Calculated properties

[PET-OMat-S (machine-learned potential)] NiCu3Ag (Cm, monoclinic): volume = 12.7 Å³ per atom